Computed values

| formula | case | functional | remark | result |
|---|---|---|---|---|
| N on O's site near the interface of SiO2 on the polar faces of Al0.25Ga0.75N | 2.1 Å into the amorphous SiO2 from interface 2, the N face, (000-1), of Al0.25Ga0.75N against SiO2, at a site bonded to 1 Ga + 1 Si | HSE06 | one site in one model | net spin polarization N↑ − N↓ in charge state 0 1 μ_B; shortest bond length of the N atom, to Si, charge state 0 1.668 Å; intrinsic atomic orbital (IAO) partial charge of N in charge state 0 -0.70 e; max. Hirshfeld spin per atom (N, q = 0) 0.76 μ_B |
| added cobalt atom in amorphous SiOₓ at x = 1.5 | charge state -1, ground-state site in each structural model, averaged over models | r²SCAN | the glass is a bond-switching model | total magnetization 0.0 μ_B |